Crystal & Space group & Case & Theory & Remark & Result \\
\hline
AgTeO2(NO3) & Pbcn & (110) surface, ending in Ag over 2 O, from the bulk band edges & r2SCAN & - & CBM depth below vacuum 3.93 eV \\
o-HfO2 & Pca2_1, no. 29 & titanium on the hafnium site paired with the oxygen self-interstitial (Ti_{Hf}–O_{i}) & r2SCAN & Ti_Hf–O_i(-6) may not be converged & transition level (4-/6-) above E_v 5.06 eV \\
InAsS3 & Pnma & Ge on As's site & r2SCAN+rVV10 with HSE06 band edges & further charges may be stable & 0–0 transition energy for electron capture starting from charge state 0 0.96 eV; Franck–Condon relaxation energy on electron trapping by the 0 charge state 0.54 eV; average phonon energy ⟨ħω⟩ for electron trapping at a defect of charge 0 27 meV; lower bound on the Huang–Rhys factor S for electron capture in charge state 0 20.3; classical ΔE_b for nonradiative electron capture at charge 0 0.08 eV; E_em (radiative e⁻ capture, initial charge 0) 0.41 eV \\
CaGe4O9 & C2, no. 5 & calcium self-interstitial (Ca_{i}), defect formation energy minimized over growth conditions & r2SCAN with HSE06 band edges & further charges may be stable & formation energy (E_F = E_g/2) -1.34 eV \\